Calculated properties

crystal  symmetry  system  functional  remark  ΔE_sub [eV]
ScInAl2N4  C2/m  Pb substituting for Al, 1 in 8  r2SCAN+rVV10  doubtful: it includes the strain energy of another functional's geometry  7.18
orthorhombic AuI  No. 67  I-site Cl (Cl_I), 1 in 16  r2SCAN+D3(BJ)  -  -0.12
tetragonal HgCr2Se4  No. 141  Hg-site Al (Al_Hg), 1 in 4  r2SCAN  -  -1.19
triclinic Tl2GeSe3  No. 2  Se-site S (S_Se) (site 2 of 3), 1 in 18  HSE06  -  -0.02
monoclinic Au4Cu3Zn  No. 12  Cu-site Cd (Cd_Cu) (next to 8 Au and 4 Zn), 1 in 12  BEEF-vdW  doubtful: it includes the strain energy of another functional's geometry  0.07
tetragonal RhCo8S8  No. 139  S-site N (N_S) (5-fold site), 1 in 16  HSE06  doubtful: this method may have relaxed the cell to another structure than the given one  2.81
TaNi2Te3  -  Ni-site Co (Co_Ni) (9-fold site) in a sheet, 1 in 12  r2SCAN  -  0.64
LaScC  Pmmn  Sr substituting for La, 1 in 12  HSE06  -  0.58
rhombohedral MoRuCoSi3  No. 160  Mo-site W (W_Mo) (4-fold site), 1 in 6  r2SCAN  -  0.33
monoclinic Ga8P2As3Sb3  No. 6  Ga-site Ge (Ge_Ga) (site 1 of 8), 1 in 16  HSE06  doubtful  1.55
GaAs  -  Ga-site Ru (Ru_Ga), 1 in 16  r2SCAN  -  2.26
tetragonal La3Al2O7  No. 139  Al-site Sn (Sn_Al), 1 in 8  PBEsol  -  6.89
tetragonal RuPtNiAl3  No. 99  Pt-site Pb (Pb_Pt), 1 in 4  vdW-DF2  doubtful: it includes the strain energy of another functional's geometry  4.58
beta-Sr2SiO4  No. 14  Sr-site Hf (Hf_Sr) (8-fold site), 1 in 8  PBEsol  -  4.56
tetragonal RuAl2  No. 139  Ru-site Hf (Hf_Ru), 1 in 9  MACE-MPA-0+D3(BJ) (machine-learned potential)  -  2.44
GeAs2Te4  R-3m  In substituting for Ge, 1 in 4  HSE06  doubtful: it includes the strain energy of another functional's geometry  -0.34